DFT results

## wurtzite GaN in P63mc, vacancy of N, charge 0, spin 1/2, about Cs symmetry, nucleus: Ga with 4 N at 1.94 to 1.96 Å, 6.05 Å from the atom with the most spin, mean of 2 alike
HSE06 results
remark: the isotropic part lacks core polarization
isotropic hf interaction constant a of ⁶⁹Ga: 28.1 MHz
dipolar hyperfine coupling T(⁶⁹Ga) (A∥ = A_iso + 2T): 2.18 MHz

## aqueous reaction with reactants NH3 and GeH2(GeH3)2 and products GeH4 and GeH2(NH2)(GeH3), non-ionized species at 1 mol·L⁻¹ in pure water, solvent not modeled explicitly
PBE0-D3(BJ)/SMD//B3LYP-D4 results
remark: checked against only a few measurements
ΔG_rxn at 25 °C: 45.5 kJ/mol

## rutile germanium(IV) oxide in P4_2/mnm, No. 136, interstitial lithium (Li_i)
r2SCAN results
lithium Bader net charge at a total defect charge of +1: 0.87 e

## hydrogen-covered (000-1) surface of 4H-SiC, neutral S atom on C's site, 0.98 nm² surface cell
rev-vdW-DF2//r2SCAN+rVV10 results
remark: r2SCAN+rVV10 missed its lab check; includes a rearrangement of the surface
segregation energy from the fifth atomic layer to the third atomic layer (negative if favourable): -0.17 eV